Simulation summary

Formula, Space group, System, Theory, Result, experiment
Cs2NaFeF6, Fm-3m, -4.5% biaxial strain in the (001) plane, DFT-PBEsol, mass density 4.810 g/cc; ⟨d_NN⟩ 2.180 Å; shortest bond length from F to its first coordination sphere 1.943 Å; distance from F to its farthest first-shell neighbor 1.982 Å; strain along the (001) plane normal 5.456 %, -
CaYScO4, I4mm, -, DFT-PBE, mass density 4.142 g/cc; ⟨d_NN⟩ 2.074 Å; a-axis lattice constant 3.985 Å; c-axis length 12.01 Å; ⟨d⟩ from the Sc site to its 6 NNs 2.052 Å, -
Ag2In2SeTe3, Pm, Pm order with 58% unlike pairs, DFT-PBEsol, mass density 5.963 g/cc; ⟨d_NN⟩ 2.674 Å; a-axis lattice constant 7.694 Å; b 8.989 Å; c-axis length 7.741 Å; β (conventional cell) 109.3 degrees, -
Sn, Ia-3, -, DFT (r2SCAN), mass density 6.120 g/cc; ⟨d_NN⟩ 2.836 Å; a-axis lattice constant 8.018 Å; min. NN distance for Sn 2.836 Å, "Sn (β (white, body-centred tetragonal), I41/amd): density 7.29 g/cm³"